Computed values

Compound	Space group	Theory	Result	observed
Na₅BaHg₂	P4/mmm, tetragonal	r2SCAN+rVV10	solar absorptivity of a planar surface 19 %; Q_LSP (−ε′/ε″) at 555 nm 2.81; reflectance at 555 nm 81 %; visible light transmittance of a film 10 nm thick 61 %; polarization contrast in reflectance at 555 nm 6 points; second-highest principal plasma energy divided by the highest 1	-
CuInTe₂	I4̄2d, tetragonal	r²SCAN	crystal density 5.94 g/cm³; E_hull (compound itself excluded from the hull) -43 meV/atom; atomisation energy per atom 3.07 eV atom⁻¹	density = 6.1 g/cm³ (chalcopyrite), cohesive energy = 2.78 eV per atom (heat of atomization)
CsNa₂BP₂	I4/mmm, tetragonal	DD-RSH-CAM with spin-orbit coupling	calculated E_gap 3.4 eV	-
HfTiZn	I4mm, tetragonal	r²SCAN	magnetization M 0.0 μB per atom	-